Within rev-vdW-DF2//r2SCAN+rVV10, the reaction O-H* + Y(MeCp)3 → O-Y(MeCp)2* + MeCpH (Y(MeCp)3 = tris(methylcyclopentadienyl)yttrium) on amorphous SiO2 with 4.1 OH/nm² (1.45 nm² cell) (remark: r2SCAN+rVV10 missed its lab check on barriers; one patch of a glass that a learned potential made; the slab has a lower form) is found to have an activation barrier relative to the adsorbed state of 0.51 eV and an apparent barrier (transition state vs. separated reactants) of -0.75 eV.

The reaction Ru(cymene)(chd) → C16H21Ru* + H* (by C-H scission; Ru(cymene)(chd) = (1,3-cyclohexadiene)(p-cymene)ruthenium) on TiN(111) capped by 1 ML O in the next-layer N positions, with one in three O bearing H (0.93 nm² cell) was studied in r2SCAN+rVV10 (remark: crowded by its periodic images), where its Bader atomic charge of the C atom taking part in the reaction, at the transition state equals -0.09 e and its Bader atomic charge of the H atom taking part in the reaction, at the transition state equals 0.60 e.

Within ωB97M-V//r2SCAN+rVV10, the reaction MoO2Cl2 → MoO2Cl* + Cl* at a full inhibitor layer of butanethiol (bound by BuSH + OH* → C4H9S* + H2O; 3.8 per nm²) on surface-hydroxylated (-111)-oriented monoclinic HfO2 carrying 2.3 terminally bound and 2.3 bridged OH per nm² (1.31 nm² cell) (remark: not checked against measurements; the top may be a constrained point on the way into the layer; the top of the way in, as none of the reaction's own was located) is found to have an apparent barrier (transition state vs. separated reactants) of -0.44 eV.

The reaction C4H10N* + H2 → BuNH2 + H* at a full inhibitor layer of butylamine (bound by BuNH2 → C4H10N* + ½ H2; 6.1 per nm²) on W(110) (clean surface) (1.48 nm² cell, gas at 10 Pa) was studied in transition-state theory on rev-vdW-DF2//r2SCAN+rVV10 (remark: r2SCAN+rVV10 missed its lab check on layers' densities and losses; a higher saddle may lie on the way), where its log10 of the reverse rate constant in s⁻¹ at 250 °C equals 12.1 and its log10 of the reactive sticking coefficient at 250 °C equals -7.5.

The reaction C4H11OSi* + H2 → SiMe3(OMe) + H* at a full inhibitor layer of methoxytrimethylsilane (bound by SiMe3(OMe) → SiC4H11O* + ½ H2; 2.5 per nm²) on Ru(0001) (clean surface) (1.57 nm² cell, gas at 10 Pa) was studied in transition-state theory on optB88-vdW//r2SCAN+rVV10 (remark: r2SCAN+rVV10 missed its lab check on layers' densities and losses; a barrierless path may exist; a higher saddle may lie on the way; some of the layer's molecules broke further as it was packed), where its log10 of the reverse rate constant in s⁻¹ at 250 °C equals 4.4 and its log10 of the reactive sticking coefficient at 250 °C equals -4.4.